We ran DFT-PBEsol on rhombohedral ordered Hf0.5Zr0.5O2 in R-3m, no. 166 (fixed HfTiO4 cell) and found that its average nearest-neighbor distance is 2.110 Å and its mean Zr-site bond distance (CN = 8) is 2.131 Å.
We ran DFT-PBEsol on trigonal CoAgCu2Al6 in P3m1, no. 156 (shear strain of +4.5% between the [1-100] and [11-20] directions) and found that its average nearest-neighbor distance is 2.413 Å, its minimum first-shell distance around Al is 2.348 Å and its longest Al bond length in the first coordination shell is 3.123 Å.
We ran DFT-PBE on Lu2InGaO6 in P-6m2 and found that its average nearest-neighbor distance is 2.064 Å, its a-axis lattice constant is 3.538 Å, its length of lattice vector c is 11.95 Å and its mean Lu-site bond distance (CN = 6) is 2.255 Å.
We ran DFT-PBE on KMoAl2F6 in Fm-3m (on the lattice of KMoTl2F6) and found that its average nearest-neighbor distance is 2.350 Å and its mean Al-site bond distance (CN = 12) is 3.261 Å.